Ba3W2O9 [R-3c, No. 167] by r2SCAN → electronic contribution to the dielectric constant 3.91, lowest zone-centre optical mode frequency 57 cm⁻¹, highest zone-centre phonon wavenumber with the longitudinal-optical (LO) correction 866 cm⁻¹, mean polar phonon frequency 100 cm⁻¹